Calculated properties

* potassium niobate [Pm], Rh incorporated on the Nb sublattice (Rh_Nb), on 1 of 6 sublattice sites: MACE-MPA-0 (machine-learned potential) substitutional energy 8.0 eV